{"formula": "cubic HfFe₄Co", "sg": "F-43m, #216", "xc": "r²SCAN", "atomic volume [A^3/atom]": 13.2}
{"formula": "orthorhombic ZrOsSi", "sg": "Ima2, #46", "xc": "r²SCAN", "atomic volume [A^3/atom]": 15.9}